[PBE] Hf2 N4 Nb1 Ti1 in I-4m2, #119: D(E) averaged from about 0.2 eV below to about 0.2 eV above EF = 0.434 states/eV per atom
[PBEsol] L10 NiCu (remark: doubtful): D(E) averaged from about 0.2 eV below to about 0.2 eV above EF = 1.162 states/eV per atom
[PBEsol] Ge1 Pb1 in F-43m, #216, constrained to the SnGe lattice: D(E) averaged from about 0.2 eV below to about 0.2 eV above EF = 0.127 states/eV per atom
[PBE] Ga3 N2 P1 in P3m1, #156: D(E) averaged from about 0.2 eV below to about 0.2 eV above EF = 0.072 states/eV per atom
[PBE] Ag: D(E) averaged from about 0.2 eV below to about 0.2 eV above EF = 0.275 states/eV per atom, ⟨vF⟩ = 13.93 10⁵ m/s, polycrystalline shear modulus in the Voigt-Reuss-Hill approximation = 27.76 GPa, Young's modulus (Voigt–Reuss–Hill average) = 75.66 GPa, second-order elastic constant C11 = 111.6 GPa, second-order elastic constant C12 = 81.76 GPa [expt.: shear modulus = 30.3 GPa (293 K, isotropic aggregate), Young's modulus = 83 GPa (bulk reference value), C11 = 124 GPa (fcc, 298 K), C12 = 89.4 GPa (single crystal)]
[PBE] Al1 Ru1 Ti2 in P4/mmm, #123, constrained to the Ti2RuCu lattice: D(E) averaged from about 0.2 eV below to about 0.2 eV above EF = 0.922 states/eV per atom, ⟨vF⟩ = 2.244 10⁵ m/s
[PBEsol] face-centered cubic Hf: D(E) averaged from about 0.2 eV below to about 0.2 eV above EF = 1.425 states/eV per atom, ⟨vF⟩ = 4.777 10⁵ m/s, polycrystalline shear modulus in the Voigt-Reuss-Hill approximation = 48.12 GPa, Young's modulus (Voigt–Reuss–Hill average) = 125.7 GPa, second-order elastic constant C11 = 147.0 GPa, second-order elastic constant C12 = 88.31 GPa [expt.: Hf (P63/mmc): shear modulus = 55.8 GPa (polycrystal average from elastic constants); Hf (hcp, P63/mmc): Young's modulus = 138 GPa (294 K)]
[PBEsol] Co1 Te2 in Pnnm, #58: D(E) averaged from about 0.2 eV below to about 0.2 eV above EF = 0.836 states/eV per atom, spin polarization P close to the Fermi level = -5.20 %, maximum spin magnetic moment on a single atom = 0.294 Bohr magnetons